When RbNaZrBr$_6$ [#163] is calculated with r2SCAN+rVV10, the density of states effective mass for electrons is 6.9 m0, the effective density of states in the conduction band at 300 K is 4.5e+20 per cm³, the energy offset of the second conduction band from the first is 0.00 eV, the hole effective mass is 14 m0, the DOS effective mass m*$_{DOS}$ (holes) is 21 m0 and the VB effective density of states at 300 K is 2.4e+21 per cm³. When Tl$_2$Ac$_2$PaS$_6$ [#12] is calculated with r2SCAN+rVV10, the hole mass along the b-axis is 32 m0 and the effective hole mass along a direction 6° from the a axis is 32 m0.